{"compound": "magnesium selenate", "space_group": "Cmcm", "system": "-1.5% (001) biaxial strain", "method": "HSE06@PBE", "theoretical band gap [eV]": 4.98}
{"compound": "TaWS₄", "space_group": "P6̄m2", "system": "under uniaxial strain of +1.6% in the [112̄0] direction", "method": "optB88-vdW", "density of states within about 0.2 eV of the Fermi level [states/eV per atom]": 0.400, "energy relative to the unstrained cell [meV/atom]": 2.792, "uniaxial stress, positive in tension [GPa]": 2.971}
{"compound": "HfZrS₃Se", "space_group": "P3m1", "method": "r2SCAN+rVV10", "formation energy [eV/atom]": -1.80}
{"compound": "Zr2WHfSi4", "space_group": "Pm", "method": "SevenNet-0 (machine-learned potential)", "bulk modulus [GPa]": 159}
{"compound": "WMoS₂Se₂", "space_group": "P6̄m2", "system": "(0001)-plane biaxial strain: +1%, cell clamped out of plane", "method": "PBE+D3(BJ)", "remark": "doubtful", "mean electronic relative permittivity": 13.32}
{"compound": "Sr2CoGaO5", "space_group": "Fmmm", "method": "PBE+U", "magnetic moment [μB/atom]": 0.00}
{"compound": "In₂GaAl₃N₆", "space_group": "Cm", "system": "uniaxial strain ∥ [010]: +1.6%, transverse dimensions constant", "method": "PBE0@PBE", "theoretical smallest direct gap [eV]": 3.148}
{"compound": "Bi2TaSbO8", "space_group": "Cm", "system": "-0.75% biaxial strain in the (010) plane", "method": "PBE", "electron effective mass [m_e]": 0.99}
{"compound": "TiVO₄", "space_group": "I4̄m2", "system": "+3.6% (001) biaxial strain", "method": "PBE", "density of states within about 0.2 eV of the Fermi level [states/eV per atom]": 0.603, "spin polarisation near the Fermi level [%]": 94.92, "largest spin moment on one atom [μB]": 0.964, "energy relative to the unstrained cell [meV/atom]": 24.48, "mean in-plane stress, positive in tension [GPa]": 9.733}
{"compound": "TiIr3O8", "space_group": "C2/m", "system": "at 2.5 GPa", "method": "LAK", "density of states within about 0.4 eV of the Fermi level [states/eV per atom]": 0.398}
{"compound": "WReO₆", "space_group": "P4/mmm", "system": "pressure: 3 GPa", "method": "vdW-DF-cx", "volume [Å³/atom]": 13.4}
{"compound": "Ag₃Cu₃Sn₂", "space_group": "Pm", "system": "-1% (001) biaxial strain", "method": "PBE", "density of states within about 0.2 eV of the Fermi level [states/eV per atom]": 0.248, "energy relative to the unstrained cell [meV/atom]": 0.717, "mean in-plane stress, positive in tension [GPa]": -0.577}
{"compound": "ordered TiTe₀.₂₅S₀.₇₅", "space_group": "P6̄m2", "method": "PBE", "formation energy [eV/atom]": -1.19}
{"compound": "spinel Mg₂VO₄", "system": "AFM, alternating (001) planes", "method": "LDA", "volume [Å³/atom]": 10.0}
{"compound": "Co2SSe", "space_group": "P21/m", "method": "PBE", "density of states within about 0.4 eV of the Fermi level [states/eV per atom]": 0.900}
{"compound": "TiSi₂C₃", "space_group": "P3m1", "system": "pressure: 20 GPa", "method": "PBEsol", "volume [Å³/atom]": 9.7}
{"compound": "CdZrCSe", "space_group": "P3m1", "system": "+2% uniaxial strain along [0001], other dimensions held", "method": "PBE", "energy relative to the unstrained cell [meV/atom]": 0.859, "uniaxial stress, positive in tension [GPa]": 0.777}
{"compound": "Pt3Pd5", "space_group": "Cmm2", "system": "+2% biaxial strain in the (001) plane", "method": "EAM (force field)", "volume [Å³/atom]": 14.9}
{"compound": "In₂AgCu", "space_group": "P6̄m2", "method": "PBEsol", "remark": "without LO-TO splitting", "highest zone-center phonon [cm-1]": 186}
{"compound": "half-Heusler lithium zinc arsenide", "space_group": "F4̄3m", "method": "PBE+D3(BJ)", "formation energy [eV/atom]": -0.52}
{"compound": "potassium tetrachloropalladate(II)", "space_group": "P4/mmm", "system": "(100)-plane biaxial strain: +3.6%, cell clamped out of plane", "method": "PBEsol", "electron effective mass [m_e]": 1.08}
{"compound": "Lu₄PtAuAg₂", "space_group": "R3̄m", "method": "vdW-DF-cx", "volume [Å³/atom]": 20.8}
{"compound": "Sn₅Si₇", "space_group": "Cm", "method": "PBEsol", "theoretical band gap [eV]": 0.19}
{"compound": "MoSeTe", "space_group": "P6₃mc", "system": "pressure: 8 GPa", "method": "rev-vdW-DF2", "hole mass (harmonic mean over directions) [m_e]": 0.953}
{"compound": "HfZrTi₂S₈", "space_group": "C2/m", "method": "PBE", "volume [Å³/atom]": 21.7}
{"compound": "ordered Bi₂Se₀.₅Te₂.₅", "space_group": "Cm", "method": "HSE06@PBE", "remark": "doubtful: the step to a band edge, which was taken from another method's bands, may not hold here", "theoretical band gap [eV]": 0.46}
{"compound": "Ta3VO10", "space_group": "Pm", "system": "-0.8% biaxial strain in the (001) plane", "method": "PBEsol", "volume [Å³/atom]": 13.2}
{"compound": "Ba₂TiTaO₆", "space_group": "P4/mmm", "method": "RPBE", "remark": "doubtful: it includes the strain energy of another functional's geometry", "formation energy [eV/atom]": -2.81}
{"compound": "gamma-Ge3N4", "space_group": "Fd-3m", "system": "+2% biaxial strain in the (111) plane, other dimensions held", "method": "HSE06@PBE", "theoretical smallest direct gap [eV]": 3.037}
{"compound": "ordered Sn₀.₂₅Si₀.₇₅C", "space_group": "P4̄3m", "system": "+1% (111) biaxial strain", "method": "GFN1-xTB (tight binding)", "remark": "doubtful", "hole mass (harmonic mean over directions) [m_e]": 1.103}
{"compound": "PbCdSe2", "space_group": "Cm", "system": "on the lattice of PbZnSe2", "method": "mBJ", "remark": "doubtful", "hole mass (harmonic mean over directions) [m_e]": 0.286}
{"compound": "ScGaO₃", "space_group": "C2/m", "method": "MACE-MPA-0 (machine-learned potential)", "bulk modulus [GPa]": 149}